DFT results

At the optB88-vdW//rev-vdW-DF2 level, the reaction Mo((CH3)3CN)2(N(CH3)2)2* + O* → Mo(CH3C(CH2)(CH3)N)((CH3)3CN)(N(CH3)2)2* + OH* on Mo(321) (remark: this method puts whole depositions too far uphill) shows a reaction energy at infinite separation of the adsorbed species of -0.29 eV.
According to r2SCAN+rVV10//rev-vdW-DF2, the reaction Ru(cyclo[C(CH2CH2)CHCHCHCH])(EtCp)* → Ru(EtCp)* + cyclo[C(CH2CH2)CHCHCHCH]* on Ru(10-11) (remark: this method puts whole depositions too far uphill) has a reaction energy at infinite separation of the adsorbed species of -0.84 eV.